Computed values

With r2SCAN+rVV10, we obtain for a neutral Se vacancy in MoOSe (P213) (24-atom cell, from the pure elements) (remark: doubtful: it includes the strain energy of another functional's geometry) a formation energy E_f of 1.7 eV.
Calculations on a neutral In vacancy in spinel ZnIn2O4 (Fd-3m) (28-atom cell, from the pure elements) with LDA (remark: doubtful: it includes the strain energy of another functional's geometry) yield a formation energy E_f of 8.8 eV.
Calculations on neutral antisite arsenic on the aluminum sublattice (site 2 of 2) in Ga₂AlAs₃ (P1, triclinic) (24-atom cell, from the pure elements) with TPSS (remark: doubtful: it includes the strain energy of another functional's geometry) yield a formation energy E_f of 2.2 eV.
Calculations on a neutral vacancy on the indium sublattice in CuAu-ordered In₀.₅Ga₀.₅Sb (32-atom cell, from the pure elements) with LDA (remark: doubtful: it includes the strain energy of another functional's geometry) yield a formation energy E_f of 1.8 eV.
With r2SCAN+D4, we obtain for a neutral native antimony interstitial in Sb₆Se₂Te₇ (C2/m, monoclinic) (30-atom cell, from the pure elements) (remark: doubtful: it includes the strain energy of another functional's geometry) a formation energy E_f of 1.8 eV.
With GGA-PBEsol, we obtain for a neutral hydrogen interstitial defect in PtCoO₂ delafossite (28-atom cell, from the pure elements) a formation energy E_f of 0.3 eV.
Calculations on a neutral native zinc interstitial in ScZnInO₄ (R3m, rhombohedral) (28-atom cell, from the pure elements) with GGA-PBEsol yield a formation energy E_f of 3.3 eV.
Calculations on a neutral vacancy on the fluorine sublattice in silver bifluoride (R-3m, rhombohedral) (52-atom cell, from the pure elements) with GGA-PBE yield a formation energy E_f of 3.7 eV.
Calculations on neutral antisite nitrogen on the carbon sublattice in Nb₅C₂N₃ (P-6m2, hexagonal) (40-atom cell, from the pure elements) with PET-MAD-S 1.6 (machine-learned potential) yield a formation energy E_f of -2.2 eV.
With MACE-MPA-0 (machine-learned potential), we obtain for neutral antisite arsenic on the phosphorus sublattice in Al₃PAsSb (P3m1, trigonal) (24-atom cell, from the pure elements) a formation energy E_f of 0.1 eV.
With SevenNet-l3i5 (machine-learned potential), we obtain for a neutral vacancy on the nitrogen sublattice in WVN₂ (P6₃/mmc, hexagonal) (32-atom cell, from the pure elements) a formation energy E_f of 2.1 eV.
With GGA-PBE, we obtain for a neutral vacancy on the selenium sublattice (site 2 of 2) in KAg₃Se₂ (C2/m, monoclinic) (36-atom cell, from the pure elements) a formation energy E_f of 1.5 eV.
Calculations on a neutral vacancy on the niobium sublattice (next to 6 Se) in ordered NbWS₁.₅Se₂.₅ (P3m1, trigonal) (36-atom cell, from the pure elements) with PET-MAD-S 1.6 (machine-learned potential) (remark: doubtful: it includes the strain energy of another functional's geometry) yield a formation energy E_f of 4.5 eV.
With MACE-MPA-0 (machine-learned potential), we obtain for a neutral vacancy on the nitrogen sublattice (next to 3 Ge and 1 Sn) in SnGe₂N₄ (Imma, orthorhombic) (28-atom cell, from the pure elements) a formation energy E_f of 1.3 eV.
With GGA-PBEsol, we obtain for a neutral vacancy on the oxygen sublattice in alpha-PbO2-type germanium dioxide (Pbcn, orthorhombic) (24-atom cell, O-rich) a formation energy E_f of 4.4 eV.
With SevenNet-0 (machine-learned potential), we obtain for a neutral C vacancy (next to 3 Si and 1 Ta) in TaSiC2 (P63mc) (32-atom cell, from the pure elements) a formation energy E_f of 1.6 eV.